{"formula": "InAsS₃", "sg": "Cmc2₁", "case": "Ni_As, optimal growth conditions for forming the defect", "xc": "r2SCAN+rVV10 with HSE06 band edges", "defect formation energy ΔH_D,q (q = +1, E_F = E_V) [eV]": 0.82, "defect formation energy ΔH_D,q (q = 0, E_F = E_V) [eV]": 0.82, "defect formation energy ΔH_D,q (q = -1, E_F = E_V) [eV]": 1.08, "defect formation energy ΔH_D,q (q = -2, E_F = E_V) [eV]": 2.49, "defect formation energy ΔH_D,q (q = -3, E_F = E_V) [eV]": 3.21}
{"formula": "Cd₄BeSe₅", "sg": "I-4", "case": "V_Se, Wyckoff position 2c at (0, 0.5, 0.25), growth conditions giving the defect its lowest formation energy", "xc": "r2SCAN+rVV10 with HSE06 band edges", "defect formation energy ΔH_D,q (q = +2, E_F = E_V) [eV]": -0.39, "defect formation energy ΔH_D,q (q = +1, E_F = E_V) [eV]": 0.97, "defect formation energy ΔH_D,q (q = 0, E_F = E_V) [eV]": 1.42, "defect formation energy ΔH_D,q (q = -1, E_F = E_V) [eV]": 3.51, "defect formation energy ΔH_D,q (q = -2, E_F = E_V) [eV]": 5.80}
{"formula": "C4H6N8S2", "sg": "P21/c", "case": "C vacancy, site 4e at 0.4 0.07 0.14, in equilibrium with the phases into which the crystal would decompose", "xc": "r2SCAN+rVV10 with HSE06 band edges", "defect formation energy ΔH_D,q (q = +1, E_F = E_V) [eV]": 1.63, "defect formation energy ΔH_D,q (q = 0, E_F = E_V) [eV]": 0.67, "defect formation energy ΔH_D,q (q = -1, E_F = E_V) [eV]": 4.24, "defect formation energy ΔH_D,q (q = -2, E_F = E_V) [eV]": 8.24}
{"formula": "ordered Cs₀.₄Rb₀.₆Br", "sg": "C2/m", "case": "Ba_Cs, optimal growth conditions for forming the defect", "xc": "r2SCAN+rVV10 with HSE06 band edges", "defect formation energy ΔH_D,q (q = +1, E_F = E_V) [eV]": -4.53, "defect formation energy ΔH_D,q (q = 0, E_F = E_V) [eV]": 0.45}
{"formula": "Sr₂Bi₂O₅", "sg": "P2₁/m", "case": "Sr_Bi, Wyck. 2e, frac. coords 0.62 0.25 0.04, defect's lowest-energy growth limit", "xc": "r2SCAN with HSE06 band edges", "defect formation energy ΔH_D,q (q = +3, E_F = E_V) [eV]": 1.40, "defect formation energy ΔH_D,q (q = +2, E_F = E_V) [eV]": 0.68, "defect formation energy ΔH_D,q (q = +1, E_F = E_V) [eV]": 1.10, "defect formation energy ΔH_D,q (q = 0, E_F = E_V) [eV]": 2.08, "defect formation energy ΔH_D,q (q = -1, E_F = E_V) [eV]": 3.08}
{"formula": "Sr₂Bi₂O₂Se₃", "sg": "C2/m", "case": "Sn_Bi, optimal growth conditions for forming the defect", "xc": "r2SCAN with HSE06 band edges", "remark": "further charges may be stable", "defect formation energy ΔH_D,q (q = +1, E_F = E_V) [eV]": 0.64, "defect formation energy ΔH_D,q (q = 0, E_F = E_V) [eV]": 1.17, "defect formation energy ΔH_D,q (q = -1, E_F = E_V) [eV]": 1.60}
{"formula": "α-Si₃N₄", "sg": "P31c", "case": "Ge_Si, Wyckoff position 6c at (0.08, 0.51, 0), growth conditions giving the defect its lowest formation energy", "xc": "r2SCAN with HSE06 band edges", "defect formation energy ΔH_D,q (q = 0, E_F = E_V) [eV]": 1.16, "defect formation energy ΔH_D,q (q = -1, E_F = E_V) [eV]": 6.88, "defect formation energy ΔH_D,q (q = -2, E_F = E_V) [eV]": 11.05}
{"formula": "CdZnSe2", "sg": "R3m", "case": "Zn on Cd's site, in the growth that favours it most", "xc": "r2SCAN+rVV10 with HSE06 band edges", "remark": "Its formation energy is below zero at every Fermi level, so either the crystal takes up this defect in bulk, or a competing phase that would limit it isn't listed", "defect formation energy ΔH_D,q (q = 0, E_F = E_V) [eV]": -0.11}
{"formula": "KNa2YSi6O15", "sg": "Imma", "case": "Al on Si's site, site 16j at 0.17 0.15 0.47, in the growth that favours it most", "xc": "r2SCAN with HSE06 band edges", "defect formation energy ΔH_D,q (q = 0, E_F = E_V) [eV]": 2.36, "defect formation energy ΔH_D,q (q = -1, E_F = E_V) [eV]": 3.91}
{"formula": "Ga₃Al₂P₃S₃", "sg": "Pmm2", "case": "V_Al, optimal growth conditions for forming the defect", "xc": "r2SCAN with HSE06 band edges", "defect formation energy ΔH_D,q (q = -3, E_F = E_V) [eV]": 7.54}
{"formula": "SbPS₄", "sg": "P-1", "case": "Sᵢ, optimal growth conditions for forming the defect", "xc": "r2SCAN+rVV10 with HSE06 band edges", "defect formation energy ΔH_D,q (q = +2, E_F = E_V) [eV]": -0.44, "defect formation energy ΔH_D,q (q = +1, E_F = E_V) [eV]": 0.26, "defect formation energy ΔH_D,q (q = 0, E_F = E_V) [eV]": 0.98, "defect formation energy ΔH_D,q (q = -1, E_F = E_V) [eV]": 3.17, "defect formation energy ΔH_D,q (q = -2, E_F = E_V) [eV]": 4.59}
{"formula": "marcasite-type FeP₂", "sg": "Pnnm", "case": "S_P, optimal growth conditions for forming the defect", "xc": "r2SCAN with HSE06 band edges", "remark": "further charges may be stable", "defect formation energy ΔH_D,q (q = +1, E_F = E_V) [eV]": -0.70}
{"formula": "CaB2C2", "sg": "I4/mcm", "case": "Li on Ca's site, in the growth that favours it most", "xc": "r2SCAN with HSE06 band edges", "defect formation energy ΔH_D,q (q = 0, E_F = E_V) [eV]": 2.59, "defect formation energy ΔH_D,q (q = -1, E_F = E_V) [eV]": 2.61}
{"formula": "Li₄TaNb₃O₁₂", "sg": "R3", "case": "Cr_Li, 3a site at x = 0, y = 0, z = 0.5, growth conditions giving the lowest defect formation energy", "xc": "r2SCAN with HSE06 band edges", "remark": "further charges may be stable", "defect formation energy ΔH_D,q (q = +5, E_F = E_V) [eV]": -12.28, "defect formation energy ΔH_D,q (q = +4, E_F = E_V) [eV]": -10.96, "defect formation energy ΔH_D,q (q = +3, E_F = E_V) [eV]": -9.56, "defect formation energy ΔH_D,q (q = +2, E_F = E_V) [eV]": -7.69, "defect formation energy ΔH_D,q (q = +1, E_F = E_V) [eV]": -3.41}
{"formula": "CdGaAsS", "sg": "R3m", "case": "vanadium atom occupying a Ga lattice site, optimal growth conditions for forming the defect", "xc": "r2SCAN with HSE06 band edges", "remark": "further charges may be stable", "defect formation energy ΔH_D,q (q = +2, E_F = E_V) [eV]": 1.23, "defect formation energy ΔH_D,q (q = +1, E_F = E_V) [eV]": 1.04, "defect formation energy ΔH_D,q (q = 0, E_F = E_V) [eV]": 1.13, "defect formation energy ΔH_D,q (q = -1, E_F = E_V) [eV]": 2.78}
{"formula": "wurtzite AlSb", "case": "C_Sb, optimal growth conditions for forming the defect", "xc": "r2SCAN+rVV10 with HSE06 band edges", "defect formation energy ΔH_D,q (q = 0, E_F = E_V) [eV]": 2.16, "defect formation energy ΔH_D,q (q = -1, E_F = E_V) [eV]": 2.21}